Simulation summary

The (11-20) facet of AgAl (#187) (8.8 Å thick) was studied in revPBE+D3(BJ), where its work function equals 3.99 eV. A film with its surfaces parallel to the (001) planes of ordered In$_{0.5}$Ga$_{0.5}$Bi (thickness ≈ 15 Å, As substituted for the outermost Bi) was studied in DFT (LDA), where its work function equals 5.13 eV. The (100) surface of TiNbO4 (I-4m2) (7.8 Å film) was studied in DFT (PBE), where its work function equals 3.91 eV. Within RPBE, the (10-10) surface of ZrTiN2 (R-3m) (5.3 Å film) is found to have a work function of 3.14 eV. Within DFT (PBE), the (100) facet of ordered Hf$_{0.5}$Ti$_{0.5}$N (#129) (9.4 Å thick) is found to have a work function of 3.47 eV. Within vdW-DF-C09, the (110) facet of TiMoN (#109) (4.4 Å thick) is found to have a work function of 3.38 eV. A film with its surfaces parallel to the (111) planes of ThTl$_{3}$ (thickness ≈ 11 Å, Y substituted for the outermost Th) was studied in DFT (PBEsol) (remark: doubtful), where its work function equals 3.96 eV. The (100) surface of PdNiGe2 (Pmn21) (3.5 Å film) was studied in DFT (PBEsol), where its work function equals 4.85 eV. Within DFT (r2SCAN), the (100) facet of FeNiB$_{2}$ (#31) (6.1 Å thick) (remark: doubtful) is found to have a work function of 5.13 eV. The (001) surface of PdP2 (C2/c) (9.9 Å film) was studied in DFT (PBEsol), where its work function equals 5.07 eV. Bi incorporated on the Zr sublattice (Bi$_{Zr}$) in a sheet of zirconium diselenide (substitution level 1/12) was studied in DFT (PBEsol), where its work function equals 6.15 eV. Within DFT (LDA), a 2D sheet of copper monotelluride is found to have a work function of 4.66 eV. The (100) facet of NaGa$_{4}$ (#139) (6.3 Å thick) was studied in DFT (PBEsol), where its work function equals 3.87 eV. Within DFT (PBEsol), a film with its surfaces parallel to the (001) planes of chromium phosphide (thickness ≈ 9 Å, Sb substituted for the outermost P) is found to have a work function of 4.71 eV. Within DFT (LDA), the (100) facet of HfCoNiSi$_{2}$ (#129) (7.4 Å thick) is found to have a work function of 4.83 eV. The (110) surface of W (Im-3m) (6.7 Å film) was studied in DFT (PBEsol), where its work function equals 4.93 eV. In experiments on it, the work function is 5.25 eV (bcc, single crystal, (110) face, field emission retarding potential).